DFT results

Compound	Space group	System	Method	Remark	Result
Cd2HgS2Se	P3m1	ε_biax = -1.6% in the (0001) plane	PET-OMat-S (machine-learned potential)	-	strain energy 3.916 meV/atom; average in-plane normal stress (+ tensile, − compressive) -1.423 GPa
Ni2PtIrSi4	Pm	ε_biax = +2.4% in the (100) plane	MACE-MPA-0 (machine-learned potential)	-	strain energy 12.59 meV/atom; average in-plane normal stress (+ tensile, − compressive) 6.003 GPa
NbTaO5	P2/m	ε_biax = +1.5% in the (001) plane	MACE-MPA-0 (machine-learned potential)	doubtful: it relaxed to a cell whose proportions differ from the given one's by over 8%	strain energy 1.739 meV/atom; average in-plane normal stress (+ tensile, − compressive) 1.039 GPa
SbBiN2O	Cc	[010]–[001] shear strain: +3.6%	DFT (PBEsol)	-	strain energy 1.721 meV/atom; shear stress component 0.954 GPa
titanite (TiCaSiO5)	C2/c	ε_biax = +1.5% in the (100) plane	DFT-LDA	-	strain energy 5.664 meV/atom; average in-plane normal stress (+ tensile, − compressive) 5.279 GPa
Mo3NbTi2	Cmmm	ε_biax = +1.2% in the (001) plane	MACE-MPA-0 (machine-learned potential)	-	strain energy 3.767 meV/atom; average in-plane normal stress (+ tensile, − compressive) 3.051 GPa
Al3GaN4	R-3m	ε_biax = -0.75% in the (11-20) plane	MACE-MPA-0 (machine-learned potential)	-	strain energy 1.747 meV/atom; average in-plane normal stress (+ tensile, − compressive) -4.356 GPa
Sc3Li2NaN3Cl3	Cm	ε_biax = -1.2% in the (010) plane	PET-OMat-S (machine-learned potential)	-	strain energy 1.820 meV/atom; average in-plane normal stress (+ tensile, − compressive) -1.597 GPa
Al2GaInN4	I-4	-2.4% [100] uniaxial strain	r²SCAN+D3(BJ)-ATM	-	strain energy 3.299 meV/atom; longitudinal stress in uniaxial tension (+) or compression (−) -3.616 GPa
GeSi2O6	C222	+1.5% [010] uniaxial strain, lateral dimensions fixed	DFT (PBE)	-	strain energy 1.336 meV/atom; longitudinal stress in uniaxial tension (+) or compression (−) 2.142 GPa
GaIn3N4	P3m1	under biaxial strain of +2% in the (0001) plane, other dimensions fixed	CHGNet 0.3.0 (machine-learned potential)	-	strain energy 8.870 meV/atom; average in-plane normal stress (+ tensile, − compressive) 4.516 GPa
AlGa3P3Sb	P3m1	under biaxial strain of +3% in the (10-10) plane, other dimensions fixed	PET-OMAD-S+D3(BJ) (machine-learned potential)	-	strain energy 20.03 meV/atom; average in-plane normal stress (+ tensile, − compressive) 4.668 GPa
M'-YTaO4	P2/c	+2% biaxial strain in the (010) plane	PET-OMat-S (machine-learned potential)	-	strain energy 9.813 meV/atom; average in-plane normal stress (+ tensile, − compressive) 6.014 GPa
AlGaIn2N4	I-4	ε_biax = +3% in the (001) plane	PBE+D3	-	strain energy 13.17 meV/atom; average in-plane normal stress (+ tensile, − compressive) 5.110 GPa
NbTaLi2O6	R3	-0.75% [0001] uniaxial strain	DFT (PBEsol)	-	strain energy 0.399 meV/atom; longitudinal stress in uniaxial tension (+) or compression (−) -1.585 GPa
Mg2Zn3CdO6	Cm	+3% uniaxial strain along [010]	SevenNet-0+D3(BJ) (machine-learned potential)	-	strain energy 3.422 meV/atom; longitudinal stress in uniaxial tension (+) or compression (−) 2.854 GPa
Cu2InGaO4	P2/m	-3% uniaxial strain along [100], other dimensions held	DFT-LDA	-	strain energy 8.526 meV/atom; longitudinal stress in uniaxial tension (+) or compression (−) -7.380 GPa
cubic perovskite TiBaO3	-	ε_biax = -2% in the (111) plane	DFT (PBEsol)	-	strain energy 13.24 meV/atom; average in-plane normal stress (+ tensile, − compressive) -8.738 GPa
ZnCdSeTe	R3m	ε_biax = -2.4% in the (10-10) plane	DFT (PBE)	-	strain energy 8.617 meV/atom; average in-plane normal stress (+ tensile, − compressive) -1.922 GPa
Ag3CuIn8	C222	-2.4% uniaxial strain along [100], other dimensions held	r2SCAN meta-GGA	doubtful	strain energy 3.869 meV/atom
HfTi3O8	Cmmm	+0.5% biaxial strain in the (001) plane	DFT-LDA	-	strain energy 0.668 meV/atom; average in-plane normal stress (+ tensile, − compressive) 1.989 GPa
PtHfSe4	P2/m	ε_biax = -1.5% in the (100) plane	PET-OMat-S+D3(BJ) (machine-learned potential)	-	strain energy 3.407 meV/atom; average in-plane normal stress (+ tensile, − compressive) -1.628 GPa
Al2CuNi	P4/mmm	under biaxial strain of +1% in the (100) plane, other dimensions fixed	MACE-MPA-0 (machine-learned potential)	-	strain energy 2.305 meV/atom; average in-plane normal stress (+ tensile, − compressive) 2.860 GPa
Si3C	P3m1	ε_biax = +2.4% in the (0001) plane	Tersoff (force field)	-	strain energy 3.728 meV/atom; average in-plane normal stress (+ tensile, − compressive) 3.100 GPa